{"compound": "sulvanite-type Cu3TaTe4", "method": "DFT-r2SCAN", "electronic permittivity by r2SCAN": 8.85}
{"compound": "wurtzite-derived Mg2SbN3", "method": "DFT-r2SCAN", "electronic permittivity by r2SCAN": 4.99}
{"compound": "AgBSe2", "space_group": "I-42d", "method": "DFT-r2SCAN", "electronic permittivity by r2SCAN": 8.13}
{"compound": "Cd4ZnS5", "space_group": "I-4", "method": "DFT-r2SCAN", "electronic permittivity by r2SCAN": 5.50}
{"compound": "Sr2SnS4", "space_group": "Ama2", "method": "DFT-r2SCAN", "electronic permittivity by r2SCAN": 4.82}
{"compound": "Na2Te2O7", "space_group": "Imma", "method": "DFT-r2SCAN", "electronic permittivity by r2SCAN": 3.50}
{"compound": "Ag2CdSiTeSe3", "space_group": "Cm", "method": "DFT-r2SCAN", "electronic permittivity by r2SCAN": 7.74}
{"compound": "KPF6", "space_group": "R-3", "method": "DFT-r2SCAN", "electronic permittivity by r2SCAN": 1.88}
{"compound": "KScSiO4", "space_group": "P31c", "method": "DFT-r2SCAN", "electronic permittivity by r2SCAN": 2.59}
{"compound": "Ga2SnGeSe6", "space_group": "Fdd2", "method": "DFT-r2SCAN", "electronic permittivity by r2SCAN": 7.57}
{"compound": "Sr2GaTaO6", "space_group": "I4/m", "method": "DFT-r2SCAN", "electronic permittivity by r2SCAN": 4.17}
{"compound": "Ca2PbO4", "space_group": "Pbam", "method": "DFT-r2SCAN", "electronic permittivity by r2SCAN": 4.27}
{"compound": "ZnRh2O4 spinel", "method": "DFT-r2SCAN", "electronic permittivity by r2SCAN": 7.14}
{"compound": "SrInF5", "space_group": "C2/c", "method": "DFT-r2SCAN", "electronic permittivity by r2SCAN": 2.46}
{"compound": "Bi3SbS6", "space_group": "P2_1/m", "method": "DFT-r2SCAN", "electronic permittivity by r2SCAN": 11.48}
{"compound": "Ga2GeTe", "space_group": "I-42d", "method": "DFT-r2SCAN", "electronic permittivity by r2SCAN": 13.57}
{"compound": "tetragonal BaO2", "space_group": "I4/mmm", "method": "DFT-r2SCAN", "electronic permittivity by r2SCAN": 3.36}
{"compound": "Li6ZnO4", "space_group": "P4_2/nmc", "method": "DFT-r2SCAN", "electronic permittivity by r2SCAN": 2.97}
{"compound": "YIn(PO4)2", "space_group": "I-4m2", "method": "DFT-r2SCAN", "electronic permittivity by r2SCAN": 3.21}
{"compound": "calcite-type InBO3", "method": "DFT-r2SCAN", "electronic permittivity by r2SCAN": 3.42}
{"compound": "BaSrCaMoO6", "space_group": "F-43m", "method": "DFT-r2SCAN", "electronic permittivity by r2SCAN": 4.37}
{"compound": "Ag2MgSiSe4", "space_group": "I-42m", "method": "DFT-r2SCAN", "electronic permittivity by r2SCAN": 6.25}
{"compound": "Ho3CuGeS7", "space_group": "P6_3", "method": "DFT-r2SCAN", "electronic permittivity by r2SCAN": 7.10}
{"compound": "GaAl2N3", "space_group": "Cm", "method": "DFT-r2SCAN", "electronic permittivity by r2SCAN": 4.56}